DFT results

Formula & System & Functional & Remark & Hf 4f7/2 BE (vs. E_vac of the adsorbate-free surface, one-point calibration to experiment) [eV] \\
\hline
amorphous HfO2 with 6.7 OH per nm² & surface Hf atom (bonded to 6 O, and to Cl of the adsorbate; 3.3 Å below the adsorbate-free surface's top heavy atom) beside intact adsorbed SiMe3Cl, coverage 0.84 per nm² & HSE06 ΔSCF on r2SCAN+rVV10 geometries & its lab check passed, but had no case like this; one small patch, and a learned potential made the glass; its calibration, in a metal, may not carry over; less sure for a transition metal in a compound & 20.78 \\